Simulation summary

| Crystal | Case | Method | Remark | Binding energy of the Ir 4f7/2 photoemission line (zero at the Fermi level, calibrated using one measured line) [eV] | Ir 4f7/2 core-level shift with respect to the substrate line [eV] |
|---|---|---|---|---|---|
| p(2×2)-O/Ir(111) (0.25 ML, fcc hollow) | surface Ir atom (bonded to H and 9 Ir, and to Si of the adsorbate; 1.1 Å below the adsorbate-free surface's top heavy atom) beside reacted SiH2(NMe2)2 (split into C4H12N2Si (on Ir and O), H (on O) and H (on Ir)), coverage 0.98 per nm² | RPBE ΔSCF on r2SCAN+rVV10 geometries | its lab check passed, but had no case like this; other products may be lower | 60.45 | -0.36 |